First-principles data

| Compound | Space group | Case | Functional | Remark | Result |
|---|---|---|---|---|---|
| Al2O3 on As-terminated In0.5Ga0.5As(001) | - | As atom (bonded to 1 Ga at 2.47 Å, 1 As at 2.50 Å and 1 In at 2.65 Å; 5.1 Å from the defect's centre; 0.9 Å into the In0.5Ga0.5As from the interface) at a regular As-As bond with added F (charge -1; 0.2 Å into the In0.5Ga0.5As from the interface) in a stack | r²SCAN ΔSCF on HSE06 geometries | atoms' shifts narrowly missed their lab check; one small model of the interface; the alloy is an ordered stand-in; the passivant doesn't stay bonded at the defect | As 3d BE shift vs. the same atom without the defect -0.12 eV |
| zinc-blende GaAs | F-43m | interstitial Rh, charge -1, atom: As with 4 Ga at 2.40 to 2.55 Å and 1 Rh at 2.47 Å, 2.5 Å from the defect | PBEsol ΔSCF on r²SCAN geometries | such values missed their lab check; one k-point can split like atoms by about 0.3 eV | As 3d BE shift vs. pristine crystal -0.51 eV |